Computed values

At the r2SCAN+rVV10 level, WNbSeTe3 (space group No. 156) shows a D(E) averaged from about 0.4 eV below to about 0.4 eV above E_F of 0.460 states/eV per atom. According to r2SCAN, GdFeO3-type LaTiO3 (-0.8% uniaxial deformation along [001]) has a D(E) averaged from about 0.4 eV below to about 0.4 eV above E_F of 0.477 states/eV per atom, a strain-induced change in total energy of 0.476 meV/atom and a uniaxial normal stress (compression negative) of -1.387 GPa. According to r2SCAN+rVV10, Pd4NiAuIn6 (space group No. 139) has a D(E) averaged from about 0.4 eV below to about 0.4 eV above E_F of 0.288 states/eV per atom. At the r2SCAN level, UPd2Sn2 (space group I4/mmm) shows a D(E) averaged from about 0.4 eV below to about 0.4 eV above E_F of 0.851 states/eV per atom and a max. atomic spin moment m_s of 2.813 Bohr magnetons. According to WC, ordered Sr1.5Ca1.5Zn (space group No. 51) has a D(E) averaged from about 0.4 eV below to about 0.4 eV above E_F of 0.882 states/eV per atom. At the OFR2 level, ordered WReS2.5Te1.5 (space group No. 156) shows a D(E) averaged from about 0.4 eV below to about 0.4 eV above E_F of 0.359 states/eV per atom. At the PBEsol level, WIr2Co (space group No. 139) (90° spin-spiral state) shows a D(E) averaged from about 0.4 eV below to about 0.4 eV above E_F of 0.914 states/eV per atom, a max. atomic spin moment m_s of 1.031 Bohr magnetons and a ΔE with respect to the parallel-spin start of 12.73 meV per Co atom. At the r2SCAN level, URh2Si2 (space group No. 139) (+3.6% biaxial strain parallel to (110), zero out-of-plane strain) shows a D(E) averaged from about 0.4 eV below to about 0.4 eV above E_F of 0.554 states/eV per atom and a max. atomic spin moment m_s of 2.447 Bohr magnetons. In the lab, unstrained URh2Si2 (ThCr2Si2 type, I4/mmm) shows an ordered moment of 2 μB (for U). At the HSE12 level, ordered Hf0.25Zr0.75Si2 (space group No. 8) (Imm2 configuration) shows a D(E) averaged from about 0.4 eV below to about 0.4 eV above E_F of 0.208 states/eV per atom. According to mBEEF, Ti2Pt8Zn3InGa2 (space group No. 139) has a D(E) averaged from about 0.4 eV below to about 0.4 eV above E_F of 0.323 states/eV per atom. At the BEEF-vdW level, LaYIr2Zn (space group No. 59) shows a D(E) averaged from about 0.4 eV below to about 0.4 eV above E_F of 0.589 states/eV per atom. At the PBEsol level, ordered Ta0.5Nb0.5C (space group No. 8) shows a D(E) averaged from about 0.4 eV below to about 0.4 eV above E_F of 0.330 states/eV per atom. According to r2SCAN, ordered ScTe0.75Se0.25 (space group No. 65) has a D(E) averaged from about 0.4 eV below to about 0.4 eV above E_F of 0.611 states/eV per atom. According to HSE06, Nb3WPt8 (space group Immm) has a D(E) averaged from about 0.4 eV below to about 0.4 eV above E_F of 0.331 states/eV per atom. According to LDA, HfTi2N3 (space group No. 12) has a D(E) averaged from about 0.4 eV below to about 0.4 eV above E_F of 0.394 states/eV per atom. At the PBEsol level, WMo2NbO8 (space group No. 10) shows a D(E) averaged from about 0.4 eV below to about 0.4 eV above E_F of 0.423 states/eV per atom. At the PBEsol level, CeY3Rh4P4 (space group No. 5) (remark: doubtful: the average over energy may be far from the value at the Fermi level itself, and can even change the other way) shows a D(E) averaged from about 0.4 eV below to about 0.4 eV above E_F of 0.925 states/eV per atom. At the PBEsol level, NpNi2Ge2 (space group No. 139) shows a D(E) averaged from about 0.4 eV below to about 0.4 eV above E_F of 1.818 states/eV per atom and a max. atomic spin moment m_s of 3.442 Bohr magnetons. At the LDA level, ZrSn3S5Te3 (space group P3m1) shows a D(E) averaged from about 0.4 eV below to about 0.4 eV above E_F of 0.283 states/eV per atom. According to r2SCAN, CaAgZnSi2 (space group No. 22) (I-4m2 configuration) has a D(E) averaged from about 0.4 eV below to about 0.4 eV above E_F of 0.191 states/eV per atom. According to r2SCAN, Pd2AuTe6 (space group No. 163) has a D(E) averaged from about 0.4 eV below to about 0.4 eV above E_F of 0.500 states/eV per atom and a total energy minus that of the P-31m configuration in which 67% of pairs are unlike of 3.241 meV/atom. At the r2SCAN+SOC level, W5Si3 (space group I4/mcm) shows a D(E) averaged from about 0.4 eV below to about 0.4 eV above E_F of 0.535 states/eV per atom. According to HSE06, In4HgS3 (space group No. 13) has a D(E) averaged from about 0.4 eV below to about 0.4 eV above E_F of 0.228 states/eV per atom. According to AM05, PdSe2 (space group No. 12) has a D(E) averaged from about 0.4 eV below to about 0.4 eV above E_F of 0.402 states/eV per atom.